Computed values

The point defect P_Mg in ordered Mg0.125Zn0.875Se (#216) (alloy with an ordered atomic arrangement) was studied in HSE06, where its distance from the P atom to its nearest neighbour, Se (charge +3) equals 2.25 Å, its displacement of the P atom from the lattice site (charge +3) equals 0.00 Å, its distance from the P atom to its nearest neighbour, Se (charge +2) equals 2.33 Å, its displacement of the P atom from the lattice site (charge +2) equals 0.03 Å, its distance from the P atom to its nearest neighbour, Se (charge +1) equals 2.39 Å and its displacement of the P atom from the lattice site (charge +1) equals 0.12 Å.
P on Se's site in rhombohedral Bi2Se3 (R-3m) (on the 6c site with 3 Bi neighbours at a mean 2.85 Å) was studied in HSE06, where its distance from the P atom to its nearest neighbour, Se (charge +5) equals 2.24 Å and its displacement of the P atom from the lattice site (charge +5) equals 2.27 Å.